First-principles data

We ran DFT-PBEsol on a lone Ti atom adsorbed on Ta(110) with both in-plane lattice constants expanded by 1.5% (remark: not checked against measurements; functionals disagree on its spin) and found that its activation energy for adatom hopping along the easiest direction is 0.337 eV. We ran DFT-HSE06 on O on the F site in fluorite CaF<sub>2</sub> (spin magnetic moments of 0 and 1 μB in charge states +1 and 0, respectively) (remark: a lower electronic state was found; one vibration describes it poorly; such barriers missed their lab check, and real ones can be far lower) and found that its Marcus electron-capture barrier, q = +1 is 0.43 eV, its classical barrier for hole capture at charge state 0 (configuration-coordinate diagram) is 0.30 eV and its nonradiative hole capture barrier in the Marcus approximation, charge state 0 before capture is 0.30 eV. When the reaction Ta(CH3)3Cl2* + H* → Ta(CH3)2Cl2* + CH4* on Al-terminated Al3Ta(110) precovered with 17.2 H per nm² (1.4 nm² cell) is calculated with optB88-vdW//rev-vdW-DF2 (remark: the same calculation in rev-vdW-DF2 missed its lab check on clean surfaces' barriers; the surface itself rearranges; the layer rearranges into a higher form than its reference, and a lower one may exist; the barrier may be too high, as the path starts above the reactants' lowest state; the search may have missed a lower arrangement of the layer; may include a further rebuilding of the surface), the E<sub>TS</sub> − E<sub>IS</sub>, with the reactants adsorbed separately as the initial state is 2.87 eV. We ran DFT-PBEsol on B at a Σ = 13 (510)[001] symmetric tilt GB in body-centred cubic W (one impurity atom per 0.77 nm²) (remark: the same calculation in r2SCAN missed its lab check) and found that its segregation energy at the most stable site, relative to an interstitial site in bulk W (negative = favorable segregation) is -4.68 eV. We ran DFT-HSE06 on interstitial O near the interface of amorphous Al2O3 on amorphous SiO2 (4.7 Å into the amorphous Al2O3 from interface 1, bonded to 2 Al + 1 O at charge +1, bonded to 3 Al at charge -2) (remark: one site in one model; the glass itself may hold the carrier; includes a wider rearrangement of the stack; its depth differs with its charge; this method missed its lab check) and found that its Fermi level above the amorphous Al<sub>2</sub>O<sub>3</sub> VBM at which charge states +1 and 0 have equal formation energy is 0.04 eV, its E<sub>CBM</sub>(a-Al<sub>2</sub>O<sub>3</sub>) − ε(+1/0) is 5.39 eV, its Fermi level above the amorphous SiO<sub>2</sub> VBM at which charge states +1 and 0 have equal formation energy is 0.56 eV and its E<sub>CBM</sub>(a-SiO<sub>2</sub>) − ε(+1/0) is 6.91 eV. We ran r2SCAN+rVV10 on MeOH adsorbed on bare anatase TiO2(001) (non-dissociative adsorption, θ = 0.78 nm⁻²) (remark: the real surface's reconstruction is left out; the surface is metastable, as it has a lower form; at best metastable, as a reacted form is lower in r2SCAN+rVV10) and found that its Q<sub>Bader</sub>(adsorbate), net is 0.07 e and its vacuum level shift upon adsorption is -0.59 eV. We ran B3LYP-D4/C-PCM on the second intermediate in the aqueous cleavage of the Si-N bond of Si(OSiH3)2(NH2)-NHSiH3 (a cluster model of silicon oxynitride) by HF with H3PO4 (3 further explicit waters, etchant at 1 mol/L, its parts already together, associative path; at this point: adduct) and found that its Si–N(leaving group) distance is 1.965 Å. We ran HSE06 on r2SCAN geometries on an In atom (with a share of the trapped electrons; neighbours O at 2.12, 2.13, 2.13 and 2.51 Å; nearest metal Ga at 2.53 Å; 3.01 Å from the defect) at interstitial H (charge -1; as a hydroxyl; nearest metals Ga at 2.2 Å, Ga at 2.4 Å, In at 2.7 Å, In at 3.0 Å and Ga at 3.2 Å) in amorphous indium gallium oxide with an atomic In:Ga ratio of 1:5 (remark: such values missed their lab check, which had only other elements; a learned potential made the glass; metals trap two of the electrons, and in HSE06 such forms are almost never as stable as charge +1; includes a lasting rearrangement of the glass) and found that its C_Q (e²qQ/h) of ¹¹⁵In is -307 MHz and its quadrupolar asymmetry parameter η<sub>Q</sub> is 0.23. We ran HISS on interstitial oxygen near the interface between amorphous HfO<sub>2</sub> and the underlying amorphous In<sub>2</sub>O<sub>3</sub> (depth of 6.9 Å in amorphous In<sub>2</sub>O<sub>3</sub> from interface 1, 2 O neighbor(s) in charge state +2, 4 In neighbor(s) in charge state -2, E<sub>F</sub> = E<sub>VBM</sub> of a-In<sub>2</sub>O<sub>3</sub>, referenced to molecular O<sub>2</sub>) (remark: one site in one model; its depth differs with its charge; not checked against measurements) and found that its ΔE<sub>f</sub>, charge state +2 is -3.02 eV, its ΔE<sub>f</sub>, charge state +1 is -1.08 eV, its ΔE<sub>f</sub>, charge state -1 is 3.77 eV and its ΔE<sub>f</sub>, charge state -2 is 5.37 eV. When an N atom (in C4H12HfN2; bonded to 2 C and Hf, and to Hf of the surface) of the adsorbed product of the step O-H* + O-Hf(NMe2)3* → (O)2Hf(NMe2)2* + HNMe2 (earlier: Hf(NMe2)4 binds at O-H and loses NMe2 as HNMe2) on a-HfO<sub>2</sub> (6.7 OH/nm²) (surface coverage 0.84 nm⁻²) is calculated with r2SCAN on r2SCAN+rVV10 geometries (remark: one small patch, and a learned potential made the glass; the product may have lower forms), the Bader charge on N in the ground state is -1.31 e, the final-state partial charge on N from Bader analysis, including the charge of the core hole is -1.21 e and the screening electrons gained by the adsorbate with the core hole (Bader count, which overstates charge transfer) is 0.24. When the complex formed by a native Ga interstitial and In on the Ga site in beta-Ga<sub>2</sub>O<sub>3</sub> (space group C2/m) (charge +3, on the Ga site with 4 O at 1.84 to 1.87 Å and the Ga site with 6 O at 1.94 to 2.07 Å, atom: Ga with 4 O at 1.75 to 1.90 Å, part of the defect) is calculated with PBEsol ΔSCF on r2SCAN geometries (remark: such values missed their lab check, which had only other elements), the ΔE<sub>B</sub>(Ga 2p) relative to the perfect-crystal Ga site average is 1.70 eV. We ran harmonic transition-state theory on RPBE//rev-vdW-DF2 on the reaction Rh(C2H4)2(Cp)* → Rh(C2H4)2* + (Cp)* on Rh(211) precovered with 7.3 CO per nm² (1.78 nm² cell) (remark: only an estimate, as no saddle converged; may be too fast, as any rise to the separated fragments isn't counted) and found that its log10(s<sub>r</sub>) at 300 °C, with s<sub>r</sub> the reactive sticking coefficient without blocking by the layer is -30.0. When the reaction N-H* + SiCl4 → N-SiCl3* + HCl (first ligand exchange) on AlN(10-10) with NH<sub>2</sub> on every surface Al and H on every surface N, one per atom (A = 0.93 nm² per surface cell) is calculated with r2SCAN+rVV10, the product-state bond length of the newly formed Si–N bond is 1.71 Å. We ran TASK on N replacing O near the interface of an amorphous HfO<sub>2</sub> layer on amorphous InGaZn<sub>4</sub>O<sub>7</sub> (5.5 Å from interface 2 in a-HfO<sub>2</sub>, coordinated by 4 Hf) (remark: one site in one model; includes a wider rearrangement of the stack; not converged with the cell's size; the same calculation in HSE06 missed its lab check) and found that its effective correlation energy U_eff at charge state +4 is -0.36 eV, its effective correlation energy U_eff at charge state +3 is 0.72 eV, its effective correlation energy U_eff at charge state +2 is -0.13 eV, its effective correlation energy U_eff at charge state +1 is -0.53 eV and its effective correlation energy U_eff at charge state 0 is -0.54 eV. When the complex formed by the O vacancy and Y on the Zr site in HfZrO<sub>4</sub> (space group Pc) (O site, 1 Hf + 2 Zr neighbours at a mean 2.11 Å, net moment 0 μB at charge +1 and 1 μB at charge 0) is calculated with DD-r2SCAN (remark: the host also self-traps holes; such values missed their lab check), the vertical emission energy for radiative capture of a hole by the defect in charge state 0 is 3.02 eV and the vertical optical transition energy for hole ionization at q = +1 is 5.43 eV. When MgZnO<sub>2</sub>:Mo (space group Pmc2₁) with Mo substituting 12.5% of Zn, [Mo_Zn] = 2.6×10²¹ cm⁻³ (ordered alloy, periodic neutral dopants, undoped r2SCAN lattice parameters, site sym. m, w/o SOC) is calculated with LAK on r2SCAN geometries (remark: not checked against measurements; the host is distorted throughout the cell; another form is close in energy, and other methods may prefer it; the valence band edge is ill-defined), the calculated mean energy of the majority-spin Mo d level in the gap relative to the VBM is 1.88 eV, the calculated E<sub>d</sub>,min − E<sub>V</sub> for the majority-spin Mo d level in the gap is 1.51 eV, the calculated top of the majority-spin Mo d level in the gap above the valence band edge is 2.06 eV, the fractional occupation of the majority-spin Mo d level within the gap is 100 % and the Mo character of the majority spin in-gap Mo d level is 61 %.